{"formula": "SrRuIrGa2", "sg": "I-4m2, No. 119", "case": "(100) face, 6.4 Å thick layer", "xc": "MS1", "density of states within about 0.2 eV of the Fermi level [states/eV per atom]": 0.723}
{"formula": "FeB-type zirconium monogermanide", "case": "(001) face, 13.4 Å thick layer", "xc": "r²SCAN", "density of states within about 0.2 eV of the Fermi level [states/eV per atom]": 0.477}
{"formula": "Ti2NbGe6", "sg": "C222", "case": "(001) surface, 20.2 Å film", "xc": "HSE06", "density of states within about 0.2 eV of the Fermi level [states/eV per atom]": 0.390}
{"formula": "ScAgZn2", "sg": "Fm-3m", "case": "(110) surface, 13.5 Å film", "xc": "r2SCAN+SOC", "density of states within about 0.2 eV of the Fermi level [states/eV per atom]": 0.365}
{"formula": "WCuAl", "sg": "P3112, No. 151", "xc": "BLYP", "density of states within about 0.2 eV of the Fermi level [states/eV per atom]": 0.636}
{"formula": "Pt4GaSn", "sg": "P4/mmm, No. 123", "case": "(101) face, 6.8 Å thick layer", "xc": "r²SCAN", "remark": "doubtful", "density of states within about 0.2 eV of the Fermi level [states/eV per atom]": 0.395}
{"formula": "ThZn4", "sg": "I4/mmm, No. 139", "case": "(100) face, 4.2 Å thick layer", "xc": "HSE06", "remark": "doubtful", "density of states within about 0.2 eV of the Fermi level [states/eV per atom]": 0.594}
{"formula": "Mn2Fe2Co", "sg": "Fmmm", "case": "(010) surface, 5.9 Å film", "xc": "HSE06", "density of states within about 0.2 eV of the Fermi level [states/eV per atom]": 0.352, "spin polarisation near the Fermi level [%]": -33.24, "largest spin moment on one atom [μB]": 3.800}
{"formula": "Mo2CSi", "sg": "P-6m2, No. 187", "case": "(11-20) face, 5.9 Å thick layer", "xc": "HISS", "density of states within about 0.2 eV of the Fermi level [states/eV per atom]": 0.325}
{"formula": "Sc2PBi", "sg": "R3m", "case": "(11-20) surface, 5.6 Å film", "xc": "r²SCAN", "density of states within about 0.2 eV of the Fermi level [states/eV per atom]": 0.696}
{"formula": "FeNi5", "sg": "P4/mmm", "case": "(110) surface, 6.9 Å film", "xc": "SOGGA", "density of states within about 0.2 eV of the Fermi level [states/eV per atom]": 1.435, "spin polarisation near the Fermi level [%]": -77.06, "largest spin moment on one atom [μB]": 3.033}
{"formula": "Fe5Pt4Ni", "sg": "Pmmm, No. 47", "case": "(110) face, 6.5 Å thick layer", "xc": "HSE06", "density of states within about 0.2 eV of the Fermi level [states/eV per atom]": 0.312, "spin polarisation near the Fermi level [%]": -19.93, "largest spin moment on one atom [μB]": 3.638}
{"formula": "Y6Ga2Al", "sg": "P-62m, No. 189", "xc": "GGA-PBEsol", "density of states within about 0.2 eV of the Fermi level [states/eV per atom]": 1.410, "shear modulus (Hill average) [GPa]": 20.56, "Young's modulus (Hill average) [GPa]": 55.05, "elastic constant C11 [GPa]": 76.23, "elastic constant C12 [GPa]": 49.81, "elastic constant C13 [GPa]": 46.51}
{"formula": "TaPt", "sg": "Cmcm, No. 63", "case": "(110) face, 8.1 Å thick layer", "xc": "N12", "density of states within about 0.2 eV of the Fermi level [states/eV per atom]": 0.727}
{"formula": "NiAu5In4", "sg": "C2/m, No. 12", "case": "(110) face, 11.8 Å thick layer", "xc": "HSE06", "density of states within about 0.2 eV of the Fermi level [states/eV per atom]": 0.338}
{"formula": "Sc3C", "sg": "R-3m, No. 166", "case": "(11-20) face, 8.2 Å thick layer", "xc": "r²SCAN", "density of states within about 0.2 eV of the Fermi level [states/eV per atom]": 1.076}
{"formula": "epsilon-Ag3Sn", "sg": "Pmmn", "case": "(100) surface, 4.8 Å film", "xc": "GGA-PBEsol", "density of states within about 0.2 eV of the Fermi level [states/eV per atom]": 0.466}
{"formula": "CaRuRhC2", "sg": "I-4m2", "xc": "HSE06", "density of states within about 0.2 eV of the Fermi level [states/eV per atom]": 0.205}
{"formula": "Nb3W2Mo", "sg": "P4mm", "xc": "BEEF-vdW", "density of states within about 0.2 eV of the Fermi level [states/eV per atom]": 0.649}
{"formula": "Ta5Mo", "sg": "P-3m1, No. 164", "xc": "r2SCAN-L", "density of states within about 0.2 eV of the Fermi level [states/eV per atom]": 1.116}
{"formula": "ZrRuIn", "case": "(010) thin film, ~12 Å slab cut parallel to the {001} planes of the tetragonal parent structure", "xc": "GGA-PBEsol", "density of states within about 0.2 eV of the Fermi level [states/eV per atom]": 0.822}
{"formula": "LaCo2Ga5", "sg": "Immm, No. 71", "case": "(010) face, 10.2 Å thick layer", "xc": "GGA-PBEsol", "density of states within about 0.2 eV of the Fermi level [states/eV per atom]": 0.566}
{"formula": "URuB4", "sg": "Cmmm, No. 65", "case": "(010) face, 4.7 Å thick layer", "xc": "LDA+SOC", "density of states within about 0.2 eV of the Fermi level [states/eV per atom]": 1.132}
{"formula": "La2AlSi", "sg": "Amm2, No. 38", "case": "(010) face, 4.5 Å thick layer", "xc": "r2SCAN+SOC", "remark": "doubtful", "density of states within about 0.2 eV of the Fermi level [states/eV per atom]": 1.118}
{"formula": "Ba2CaReO6", "sg": "I4/m", "case": "(100) surface, 8.8 Å film", "xc": "r²SCAN", "density of states within about 0.2 eV of the Fermi level [states/eV per atom]": 0.505}
{"formula": "BaYPt2", "sg": "P4/mmm", "case": "(110) surface, 10.1 Å film", "xc": "GGA-PBEsol", "remark": "doubtful", "density of states within about 0.2 eV of the Fermi level [states/eV per atom]": 0.488}
{"formula": "Pt4NiAg", "sg": "P4/mmm", "xc": "HISS", "density of states within about 0.2 eV of the Fermi level [states/eV per atom]": 0.366, "spin polarisation near the Fermi level [%]": -16.26, "largest spin moment on one atom [μB]": 1.393}
{"formula": "Nb3B4", "sg": "Immm", "case": "(010) surface, 4.9 Å film", "xc": "r2SCAN+rVV10", "density of states within about 0.2 eV of the Fermi level [states/eV per atom]": 0.652}
{"formula": "ScHfZnIn", "sg": "P4mm", "xc": "r²SCAN", "density of states within about 0.2 eV of the Fermi level [states/eV per atom]": 0.652, "mean Fermi velocity [10⁵ m/s]": 2.608}
{"formula": "CaScCu2Ge2", "sg": "P-3m1, No. 164", "xc": "LDA", "density of states within about 0.2 eV of the Fermi level [states/eV per atom]": 0.419}
{"formula": "CrRh3", "sg": "Pm-3m, No. 221", "case": "(111) face, 8.6 Å thick layer", "xc": "GGA-PBEsol", "density of states within about 0.2 eV of the Fermi level [states/eV per atom]": 1.210, "spin polarisation near the Fermi level [%]": 22.76, "largest spin moment on one atom [μB]": 2.469}
{"formula": "NbWMo", "case": "(110) thin film, thickness ≈ 8 Å, indexed as {10-10} in the underlying hexagonal cell, Ta substituted for the outermost W", "xc": "GGA-PBEsol", "density of states within about 0.2 eV of the Fermi level [states/eV per atom]": 0.968}